PBEsol gives the trigonal BaYPt2P2(11-20) surface in #164 (thickness t = 8.2 Å) a surface energy σ of 1.2 J/m^2.
DD-RSH-CAM gives V(Zn)^{0} in rhombohedral Zn3Al2Te6 in #146 (33-site supercell) (remark: doubtful) a calculated largest E_g near the Fermi energy of 1.399 eV.
HSE06 gives V(H)^{0} (site 4 of 4) in monoclinic ZnN2H4Te in #4 (32-site supercell) a calculated largest E_g near the Fermi energy of 1.854 eV, a calculated highest occupied to lowest unoccupied eigenvalue gap of 1.854 eV and a net spin magnetisation per cell of 1 μ_B.
HSE12s predicts that the trigonal LaVN2(10-10) surface in #152 (thickness t = 11.2 Å) (remark: doubtful) has a work function φ of 3.0 eV.
PBEsol predicts that a neutral In vacancy in Mg3Pd4In2 in P-3m1 (36-atom cell, from the pure elements) has a defect formation energy of 2.3 eV.
OFR2 gives Mg4La5Al in P4/mmm a DOS within ~0.4 eV of E_F of 1.000 states/eV per atom.
PBEsol predicts that Au substituting for Zn (site 2 of 5) in MgZn5Te6 in P3m1 (1 in 15) has a substitution energy E_sub of 1.3 eV.
r2SCAN predicts that a vanadium-on-Si substitution in trigonal AlSiCN in #156 (site fraction 1/18) (remark: doubtful: the run may have ended in a false, metastable or unconverged electronic or spin state) has a substitution energy E_sub of 2.0 eV.
r2SCAN+SOC gives Mo substituting for Zr in Zr2V3Al in R-3m (25% Mo) a DOS within ~0.4 eV of E_F of 1.268 states/eV per atom.
LDA gives Hf(Sc) in tetragonal Sc2NbSi2 in #127 (site fraction 1/12) a DOS within ~0.4 eV of E_F of 0.806 states/eV per atom.
PET-OMat-S (machine-learned potential) predicts that monoclinic AuCuNi3Sn2 in #8 has a lowest ω_opt(Γ) (< 0 if imaginary) of 53.90 cm-1.
SCAN+rVV10 predicts that Ge(Ga) in monoclinic Zr5Ga2C3 in #12 (site fraction 1/6) has a DOS within ~0.4 eV of E_F of 0.277 states/eV per atom.